Computed values

Y2Cu4InGe3 (P-4m2, No. 115) by r2SCAN => electron occupation of the 5p subshell per indium atom 2.4, In 5p-band center vs. EF (occupied states) -3.88 eV, electron occupation of the 4s subshell per germanium atom 1.4, Ge 4s-band center vs. EF (occupied states) -9.08 eV, electron occupation of the 4p subshell per germanium atom 3.3, Ge 4p-band center vs. EF (occupied states) -3.30 eV
KCuHfSe2S (Cmcm) by r2SCAN => electron occupation of the 3p subshell per potassium atom 6.0, VBM-referenced center of mass of the occupied K 3p partial DOS -14.29 eV, electron occupation of the 3d subshell per copper atom 9.7, VBM-referenced center of mass of the occupied Cu 3d partial DOS -2.42 eV, electron occupation of the 5d subshell per hafnium atom 2.7, electron occupation of the 4p subshell per selenium atom 4.8
BaAu11Ga (C2/m, No. 12) by r2SCAN => electron occupation of the 4p subshell per gallium atom 2.6, Ga 4p-band center vs. EF (occupied states) -4.08 eV
K3ZnFe2F9 (C2, No. 5) by r2SCAN+U => electron occupation of the 2p subshell per fluorine atom 5.8, VBM-referenced center of mass of the occupied F 2p partial DOS -5.08 eV
Cs2MgPd3F12 (R-3m, No. 166) by r2SCAN => electron occupation of the 5p subshell per cesium atom 6.0, Cs 5p-band center vs. EF (occupied states) -7.26 eV, electron occupation of the 4d subshell per palladium atom 8.0, Pd 4d-band center vs. EF (occupied states) -3.05 eV, electron occupation of the 2p subshell per fluorine atom 5.7, F 2p-band center vs. EF (occupied states) -4.49 eV
La6CoNiIn2 (P-1) by r2SCAN => electron occupation of the 3d subshell per nickel atom 8.8, Ni 3d-band center vs. EF (occupied states) -2.78 eV, electron occupation of the 5s subshell per indium atom 1.3, In 5s-band center vs. EF (occupied states) -4.87 eV, electron occupation of the 5p subshell per indium atom 2.4, In 5p-band center vs. EF (occupied states) -0.83 eV
EuNi2Si2 (I4/mmm, No. 139) by r2SCAN => electron occupation of the 3p subshell per silicon atom 2.9, Si 3p-band center vs. EF (occupied states) -3.32 eV
Ti5CuSb2 (I4/mcm) by r2SCAN => electron occupation of the 3d subshell per titanium atom 3.0, Ti 3d-band center vs. EF (occupied states) -1.37 eV, electron occupation of the 3d subshell per copper atom 9.6, Cu 3d-band center vs. EF (occupied states) -3.38 eV, electron occupation of the 5s subshell per antimony atom 1.5, Sb 5s-band center vs. EF (occupied states) -10.44 eV